DFT results

| compound | space group | system | functional | volume [Å³/atom] |
|---|---|---|---|---|
| tetragonal K$_{2}$MgCl$_{2}$I$_{2}$ | I4/mmm, #139 | under an applied pressure of 1 GPa | MACE-MPA-0 (machine-learned potential) | 32 |